{"compound": "TaMoSi (tantalum molybdenum silicide)", "space_group": "No. 46", "method": "DFT (r2SCAN)", "formation energy per atom [eV per atom]": -0.5}
{"compound": "BaTiP2O8", "space_group": "No. 164", "method": "DFT (r2SCAN)", "formation energy per atom [eV per atom]": -3.0}
{"compound": "Ba2SrMgZn2Se6", "space_group": "No. 12", "method": "DFT (r2SCAN)", "formation energy per atom [eV per atom]": -1.7}
{"compound": "Ga2SbSe4", "space_group": "No. 87", "method": "hybrid DFT (HSE06)", "formation energy per atom [eV per atom]": -0.4}
{"compound": "MgLuCu3Ag", "space_group": "R3m", "method": "r2SCAN-L", "formation energy per atom [eV per atom]": -0.2}
{"compound": "Na2Al2S3Te", "space_group": "No. 5", "method": "vdW-DF3-opt2", "formation energy per atom [eV per atom]": -1.2}
{"compound": "ordered Ta0.75Nb0.25As", "space_group": "No. 5", "method": "DFT (r2SCAN)", "formation energy per atom [eV per atom]": -0.7}
{"compound": "AuCNS", "space_group": "Pnnm", "method": "DFT (PBEsol)", "formation energy per atom [eV per atom]": 0.4}
{"compound": "BaNbNO2", "space_group": "No. 99", "method": "hybrid DFT (HSE06)", "formation energy per atom [eV per atom]": -2.3}
{"compound": "YGaCu2Te4 (yttrium gallium copper telluride)", "space_group": "No. 10", "method": "AM05", "remark": "doubtful: it includes the strain energy of another functional's geometry", "formation energy per atom [eV per atom]": -0.4}
{"compound": "ordered In2Sb0.5As2.5", "space_group": "No. 44", "method": "DFT (PBEsol)", "formation energy per atom [eV per atom]": 0.0}
{"compound": "RuSi2 (ruthenium silicide)", "space_group": "No. 140", "method": "PET-OMat-S (machine-learned potential)", "formation energy per atom [eV per atom]": -0.3, "experiment": "RuSi2 (phase not stated): formation enthalpy -0.231 eV/atom (298 K)"}
{"compound": "SnSi2P3", "space_group": "No. 1", "method": "r2SCAN+rVV10", "formation energy per atom [eV per atom]": -0.1}
{"compound": "Rb2TlKH4 (rubidium thallium potassium hydride)", "space_group": "No. 65", "method": "rev-vdW-DF2", "formation energy per atom [eV per atom]": 0.0}
{"compound": "Ca2NH", "space_group": "No. 166", "method": "DFT-LDA", "formation energy per atom [eV per atom]": -1.1}
{"compound": "beta-ZrSi", "method": "DFT (PBEsol)", "formation energy per atom [eV per atom]": -1.0, "experiment": "ZrSi (phase not stated): formation enthalpy -35.4 kcal/mol (298 K)"}
{"compound": "La3Zr2N4", "space_group": "P-3m1", "method": "DFT-LDA", "remark": "doubtful: it includes the strain energy of another functional's geometry", "formation energy per atom [eV per atom]": -1.6}
{"compound": "BaZnH2O2At2", "space_group": "No. 8", "method": "DFT (r2SCAN)", "formation energy per atom [eV per atom]": -1.5}
{"compound": "Ga4N3P", "space_group": "P3m1", "method": "hybrid DFT (HSE06)", "formation energy per atom [eV per atom]": -0.3}
{"compound": "In2AlSbAs2", "space_group": "No. 8", "method": "rev-vdW-DF2", "formation energy per atom [eV per atom]": -0.2}
{"compound": "CuAu2InSb2", "space_group": "P-4m2", "method": "TPSS", "remark": "doubtful: it includes the strain energy of another functional's geometry", "formation energy per atom [eV per atom]": 0.1}
{"compound": "HfSn2Se5Te", "space_group": "No. 8", "method": "DFT-LDA", "remark": "doubtful: it includes the strain energy of another functional's geometry", "formation energy per atom [eV per atom]": -0.6}
{"compound": "ordered ZnSe0.25Te0.75", "space_group": "No. 25", "method": "DFT (r2SCAN)", "formation energy per atom [eV per atom]": -0.6}
{"compound": "Mg-Zr-Ir compound Mg3ZrIr4", "space_group": "No. 229", "method": "DFT (r2SCAN)", "formation energy per atom [eV per atom]": -0.6}
{"compound": "Al5N2PAs2", "space_group": "No. 160", "method": "DFT (PBEsol)", "formation energy per atom [eV per atom]": -0.5}
{"compound": "Mg2Si2AsP3", "space_group": "No. 5", "method": "SCAN+rVV10", "remark": "doubtful: it includes the strain energy of another functional's geometry", "formation energy per atom [eV per atom]": -0.5}
{"compound": "Pd4Au4Ge (palladium gold germanide)", "space_group": "No. 139", "method": "DFT (r2SCAN)", "formation energy per atom [eV per atom]": -0.1}
{"compound": "Ga2Al2Te5Se", "space_group": "No. 8", "method": "PET-OMat-S+D3(BJ) (machine-learned potential)", "formation energy per atom [eV per atom]": -0.4}
{"compound": "Mg3PdAl3Ge2 (magnesium palladium aluminum germanide)", "space_group": "No. 189", "method": "hybrid DFT (HSE06)", "remark": "doubtful: it includes the strain energy of another functional's geometry", "formation energy per atom [eV per atom]": -0.4}
{"compound": "Li4H2O2BrCl", "space_group": "Pm", "method": "r2SCAN+D3(BJ)-ATM", "remark": "doubtful: it includes the strain energy of another functional's geometry", "formation energy per atom [eV per atom]": -1.8}
{"compound": "Ag4Se3S", "space_group": "Pm", "method": "r2SCAN-L", "formation energy per atom [eV per atom]": -0.1}
{"compound": "Mg-Pd-Zn compound Mg3Pd4Zn2", "space_group": "No. 164", "method": "hybrid DFT (HSE06)", "remark": "doubtful: it includes the strain energy of another functional's geometry", "formation energy per atom [eV per atom]": -0.7}